Simulation summary

Tersoff (force field) predicts that ordered Ge0.3125Si0.6875 (No. 6) (-0.5% equibiaxial strain in (001)) has a volume per atom of 20.6 A^3/atom.

GGA-PBEsol predicts that Pb3SiS8 (No. 166) (under biaxial strain of +1.6% in the (0001) plane, other dimensions fixed) (remark: doubtful: it includes the strain energy of another functional's geometry) has an E_strain of -3.434 meV atom⁻¹.

GGA-PBEsol predicts that SnCs2GeBr6 (No. 83) (+0.8% equibiaxial strain in (100)) has a volume per atom of 35.6 A^3/atom.

GGA-PBEsol predicts that ordered Hf0.5Ti0.5N (No. 187) has an electronic density of states near the Fermi level (within about 0.2 eV) of 0.268 states/eV per atom, a mean carrier speed at the Fermi energy of 4.224 10⁵ m/s, an orientationally averaged unscreened plasma frequency of 4.339 eV, a ħω_p,ab of 3.377 eV, a bare c-axis plasma frequency ω_p,c of 5.804 eV and an orientationally averaged ρλ figure of merit of 14.63 10⁻¹⁶ Ω m².